First-principles data

With r2SCAN, we obtain for interstitial O at the asymmetric 35.4° grain boundary (1 -4 1)/(-11 -4 5) (Σ27) in bcc Mo (site ranked 8 of 87 from the most stable by a learned potential, 0.79 solute atoms per nm²) a minimum O-Mo distance of 2.06 Å, a Bader charge q_B of the O impurity of -1.26 e and an oxygen solute atomic volume from Voronoi tessellation of 11.8 Å^3.